NbBa2ScO6 [P4/mmm] (biaxially strained by +0.8% in the (001) plane) was studied in DFT (PBE), where its calculated E_gap equals 0.4 eV.
Within HSE06@PBE, AlGaN2 [P3m1] (P3m1 atomic arrangement with 12% mixed pairs) is found to have a calculated E_gap of 3.8 eV.
Al2AsSb [R3m] (biaxially strained by +1% in the (11-20) plane) was studied in r2SCAN+rVV10, where its calculated E_gap equals 0.8 eV.
Within PBE0@PBE, ZrHfSiGeO8 [I-4] is found to have a calculated E_gap of 6.9 eV.
Within GLLB-SC, Mg2Cd3Hg3Te8 [P222] is found to have a calculated E_gap of 1.1 eV.
ZnCdK2As2 [P-6m2] was studied in HSEsol, where its calculated E_gap equals 0.3 eV.
Within HSE06 hybrid DFT, HfSiO4 [I41/amd] is found to have a calculated E_gap of 7.3 eV. Measurements on HfSiO4 (amorphous) find a band gap of 6.0 eV.
Within DFT (PBEsol), Cs2SiS4 [C2/m] is found to have a calculated E_gap of 2.6 eV.
Within GW (G0W0@PBE), hexagonal La2O3 [P-3m1] is found to have a calculated E_gap of 5.7 eV. When it is measured, the band gap is 5.8 eV (hexagonal).
Ni3Zn3In2 [Pmm2] was studied in DFT (PBE), where its calculated E_gap equals 0.0 eV.
Within PBE+D3, GaInS2 [R3m] is found to have a calculated E_gap of 0.9 eV.
TiFePt2Ni4 [Pmmm] (on the lattice of MnFePt2Ni4) was studied in DFT (PBEsol), where its calculated E_gap equals 0.0 eV.